DFT results

| formula | system | functional | remark | result |
|---|---|---|---|---|
| a-SiO2 (4.1 OH/nm²) | reaction O-H* + SiH3(NSi2H6) → O-SiH2(NSi2H6)* + H2, 1.45 nm² periodic slab model | rev-vdW-DF2//r²SCAN+rVV10 | r2SCAN+rVV10 missed its lab check on barriers; one patch of a glass that a learned potential made; the slab has a lower form | barrier height measured from the adsorbed state 1.45 eV; ETS relative to the separated reactants 0.78 eV |
| Si(100)-(2×1), with one H on each dimer atom | reaction Si-H* + Si2Cl6 → Si-Cl* + SiH(SiCl3)Cl2 (ligand's swap with surface hydrogen; SiCl3 = trichlorosilyl), 1.18 nm² cell | rev-vdW-DF2//r²SCAN+rVV10 | not checked against measurements | intrinsic activation energy (adsorbed state to transition state) 1.34 eV; TS energy relative to isolated reactants 0.82 eV; Ea,rev (from adsorbed products) 1.26 eV; overall energy barrier including desorption (largest rise from any state to a subsequent one) 1.34 eV |
| β-Si3N4 (0001) surface with NH2 and NH densities of 6.0 and 6.0 nm⁻², respectively | reaction N-H* + SiH2Cl2 → N-SiH2Cl* + HCl (first ligand exchange), 1.50 nm² simulation cell | ωB97M-V//r²SCAN+rVV10 | r2SCAN+rVV10 missed its lab check on barriers; the saddle may be that of another motion | ΔE‡ (from the adsorbed state) 0.39 eV; ETS relative to separated reactants -0.15 eV; activation energy of the reverse reaction starting from the adsorbed products 0.48 eV; overall energy barrier including desorption (largest rise from any state to a later one) 0.63 eV |